{"formula": "BaO6SSe", "sg": "R3", "case": "+0.8% isotropic strain within the (0001) plane", "xc": "PET-OMAD-S+D3(BJ) (machine-learned potential)", "lowest optical phonon at the zone centre (negative if imaginary) [cm⁻¹]": 27.91}
{"formula": "In3Al3PAs5", "sg": "P3m1", "xc": "WC", "hole mass (harmonic mean over directions) [m_e]": 0.155}
{"formula": "B2BaLuO6", "sg": "R-3", "xc": "SevenNet-0 (machine-learned potential)", "formation energy [eV per atom]": -2.83}
{"formula": "Mg2H2O3", "sg": "P-3m1", "case": "-2% uniaxial strain along [11-20]", "xc": "PET-OMAD-S+D3(BJ) (machine-learned potential)", "volume [Å³ per atom]": 8.0}
{"formula": "TaTi2MoP4", "sg": "Pmm2", "xc": "r2SCAN+D3(BJ)-ATM", "density of states within about 0.2 eV of the Fermi level [states/eV per atom]": 0.476, "spin polarisation near the Fermi level [%]": -18.98, "largest spin moment on one atom [μB]": 0.328}
{"formula": "LaNiSi", "sg": "I4_1md", "xc": "LDA", "formation energy [eV per atom]": -0.73}
{"formula": "Al2As3Ga", "sg": "Immm", "xc": "PBEsol", "remark": "without LO-TO splitting", "highest zone-center phonon [cm⁻¹]": 244}
{"formula": "BiRb2S4Y", "sg": "P2/m", "case": "external pressure of 4 GPa", "xc": "HSE06", "theoretical smallest direct gap [eV]": 3.055}